Simulation summary

reduced-density amorphous InGaZnO₄ (ρ = 4.75 g cm⁻³), O atom (bonded to 1 In, 1 Ga and 1 Zn at 1.87 to 2.14 Å), pristine, quenched model 3 by HSE06 on r²SCAN geometries (remark: such values missed their lab check; a learned potential made the glass) → ¹⁷O quadrupolar coupling constant C_Q 5.11 MHz